DFT results

NbC in Fm-3m, No. 225, vacancy-assisted Pt migration, on C's site, paired with a vacancy of C by r2SCAN meta-GGA (remark: not checked against measurements) → vacancy–solute binding energy, positive for attraction -0.01 eV
non-crystalline In–Ga–Zn oxide with [In]:[Ga]:[Zn] = 2:1:3, Zn atom (bonded to 3 O; 3.69 Å from the defect) at an O vacancy (charge 0; the missing O was bonded to 3 In and 1 Zn; nearest metals In at 2.2 Å, In at 2.3 Å, Zn at 2.4 Å, Zn at 3.2 Å and Zn at 3.2 Å) by LAK on r²SCAN geometries (remark: such values missed their lab check; a learned potential made the glass; it may ionize in a larger cell; includes a lasting rearrangement of the glass) → zinc-67 quadrupolar coupling C_Q -18.8 MHz
non-crystalline In–Ga–Zn oxide with [In]:[Ga]:[Zn] = 1:3:6, O atom (bonded to 1 Ga and 3 Zn; 3.04 Å from the defect) at an O vacancy holding two H (charge +2; as one H on metal and a hydroxyl; the missing O was bonded to 4 Zn; nearest metals Zn at 1.8 Å, Zn at 2.1 Å, Zn at 2.7 Å, Zn at 2.9 Å and Ga at 3.5 Å) by HSE06 on r²SCAN geometries (remark: such values missed their lab check; a learned potential made the glass) → nuclear quadrupole coupling constant C_Q of ¹⁷O 4.10 MHz
bare Al(111) surface, reaction WF5* → WF4* + F* (further dissociation; following WF6 → WF5* + F*; the grafted W is bonded to four Al of the surface), 1.10 nm² cell by rev-vdW-DF2//r²SCAN+rVV10 (remark: not checked against measurements; the starting surface has a lower form) → forward barrier from the beginning of the reaction path 0.08 eV, backward reaction barrier 0.15 eV
bare (10-10) surface of AlN, etch step CCl4(g) → CCl3 (on 2 Al) + Cl (on 1 Al), where the CCl3 is held only through its Cl, with no bond from its C to the surface (CCl4 breaking its C-Cl bond), 0.93 nm² cell by r²SCAN+rVV10 (remark: charges from the smooth valence density) → total Bader charge of the gas-derived atoms at the transition state -0.31 e
3C-SiC in F-43m, Au on Si's site, in its lowest form at each charge by DD-r²SCAN (remark: the spin is unsure; not checked against measurements) → min eig(Pij), elastic dipole tensor, q = +1, EF − E_VBM = 0 (positive for expansion) 6.8 eV, intermediate principal value of the elastic dipole tensor (positive = expansive) for charge state +1, Fermi level at the VBM 14.3 eV, P1 in the +1 charge state for EF = Ev (elastic dipole principal values ordered P1 ≥ P2 ≥ P3, positive for dilatation of the crystal) 14.3 eV
bare (110) surface of GaAs, etch step (*As)2(*AsBr)GaBr → the surface without it + GaBr(g) (GaBr leaving; once the site has reacted with 1 Br2), 1.35 nm² cell by r²SCAN+rVV10 (remark: a structure isn't fully relaxed; it's only for a move to another site; the saddle may be that of another motion; charges from the smooth valence density) → Bader effective charge of the reacting Ga atom at the reaction's saddle point 0.70 e
reaction HfCp2* → Hf(cyclo[CCHCHCHCH])(Cp)* + H* on Hf/N-terminated HfN(100) by optB88-vdW//rev-vdW-DF2 (remark: the same calculation in rev-vdW-DF2 missed its lab check) → transition-state energy relative to the adsorbed reactant 0.85 eV